(101̄0)-oriented YZr₃ surface (space group P6₃/mmc, no. 194), 11.4 Å slab / DFT-PBEsol / work function Φ: 3.39 eV
Ag₂Cu₂Al₃ (space group R3m, no. 160), neutral V_Cu (next to 6 Al and 6 Cu), 28-atom supercell / r2SCAN+SOC / electronic DOS in a window of about ±0.4 eV centered on the Fermi energy: 0.273 states/eV per atom
NaBC (space group P-6m2), Ga substituting for B, 1 in 12 / DFT-PBEsol / substitutional energy: 2.56 eV
KGa₃ (space group F222, no. 22), neutral V_Ga (4-fold site), K-rich environment, 24 atoms per supercell / TPSS (remark: doubtful: it includes the strain energy of another functional's geometry) / defect formation energy: 0.89 eV
(112̄0)-oriented MgZnIn surface (space group P6̄m2, no. 187), 13.9 Å slab / r2SCAN+SOC / electronic DOS in a window of about ±0.2 eV centered on the Fermi energy: 0.389 states/eV per atom
CrAsTe (space group P213), (001) surface, 9.4 Å film / DFT-r2SCAN / electron affinity (EA): 4.73 eV
(110)-oriented Y₅Sc₄Rh₄ surface (space group I4/m, no. 87), 8.3 Å slab / DFT-r2SCAN / work function Φ: 2.88 eV
Ga2TeSe4 (space group C2/m) / DFT (LDA) / hole effective mass (harmonic mean over directions): 0.397 m_0
(110)-oriented NbW₃Mo₂ surface (space group Imma, no. 74), 6.1 Å slab / HISS (remark: doubtful: it includes the strain energy of another functional's geometry) / surface energy per unit area: 4.13 J/m²
(110)-oriented W₂MoCo₃ surface (space group Pmm2, no. 25), 4.3 Å slab / AM05 / electronic DOS in a window of about ±0.2 eV centered on the Fermi energy: 1.126 states/eV per atom
cubic zirconium vanadate (space group Pa3̄, no. 205), Ir_V, 1/8 substitution / DFT-HSE06 (remark: doubtful) / calculated largest gap near E_F: 2.069 eV [measured: undoped ZrV2O7 (Pa-3): optical gap = 2.05 eV (ceramic, 298 K, UV-vis absorption)]
Ni₂Sn (space group P6₃/mmc, no. 194) / MACE-MPA-0 (machine-learned potential) / lowest zone-center optical phonon frequency (negative if imaginary): 18.99 cm⁻¹